DFT results

crystal & space group & case & theory & calculated band gap [eV] \\
\hline
monoclinic Pt-Pd compound Pt4Pd(100) surface & #12 & 8.0 Å film & PBEsol & 0.00 \\